First-principles data

| Compound | Symmetry | Case | Theory | Shortest S-O interatomic distance [Å] | off-center displacement of S from the vacancy at the nearest ideal O site [Å] |
|---|---|---|---|---|---|
| tetragonal IrO2 | P42/mnm, no. 136 | sulfur diffusing interstitially, S kicks out a host O in its rest configuration, highest-energy saddle point for 3D diffusion, 1×O around S, displaced host O | r²SCAN | 1.46 | 0.54 |